Calculated properties

Ti₆Ta₂Mo(0001) surface (No. 147), thickness t = 5.6 Å by r2SCAN → E_vac − E_F 3.33 eV